First-principles data

Task: estimate the PBEsol result for a (101)-oriented surface of ZnPt5Ta4 (#123) (5.6 Å film).
Answer: surface energy 2.66 J/m2

Task: estimate the DD-r2SCANH result for a vanadium substitutional on Hf in HfBa2Te4 (#11) (1 in 4).
Answer: computed gap between filled and empty levels 1.822 eV, net spin moment of the cell 1 μB and largest spin moment on one atom 1.422 μB

Task: estimate the HSE12s result for NiPt3Fe4 (#12) (remark: doubtful: the run may have ended in a false, metastable or unconverged electronic or spin state).
Answer: density of states within about 0.4 eV of the Fermi level 0.388 states/eV per atom, spin polarisation near the Fermi level -53.64 % and largest spin moment on one atom 3.523 μB

Q: What does HSE06 give for As substituting for Si (site 2 of 3) in TiNbNi2Si4 (P4mm) (1 in 16)?
A: The density of states within about 0.4 eV of the Fermi level is 0.262 states/eV per atom, the spin polarisation near the Fermi level is -9.63 %, the net spin moment of the cell is 6.616 μB and the largest spin moment on one atom is 0.589 μB.

Q: What does PET-OMAD-S (machine-learned potential) give for a (11-20)-oriented surface of PtRu6 (#166) (5.4 Å film)?
A: The surface energy is 3.01 J/m2.

Task: estimate the r2SCAN result for a neutral vacancy on the Br sublattice in Sn3La5Br (#193) (36-atom cell).
Answer: mean outward shift of the defect site's first shell of neighbours -0.112 Å and largest shift of a host atom 0.135 Å

Task: estimate the r2SCAN+SOC result for a (100)-oriented surface of CuAuSr2 (#11) (11.5 Å film).
Answer: work function 2.94 eV

Q: What does TM give for Hf2Zr2S6TeSe (#8) (remark: doubtful: it includes the strain energy of another functional's geometry)?
A: The energy of formation is -1.53 eV/atom.

Task: estimate the PBEsol result for a (010)-oriented surface of SnZn5Sc6 (#65) (21.3 Å film).
Answer: surface energy 1.52 J/m2

Q: What does r2SCAN+SOC give for a neutral Zn-on-Pt antisite in ZnPt2MgSr (#119) (25-atom cell)?
A: The density of states within about 0.4 eV of the Fermi level is 0.371 states/eV per atom.

Q: What does WC give for an Al substitutional on O in CaC2-type barium peroxide (1 in 32) (remark: doubtful: it includes the strain energy of another functional's geometry)?
A: The substitution energy is 4.19 eV.

Task: estimate the HSE06 result for a neutral vacancy on the P sublattice in Al4PAsSb2 (#156) (32-atom cell) (remark: doubtful).
Answer: net spin moment of the cell 0.499 μB and largest spin moment on one atom 0.037 μB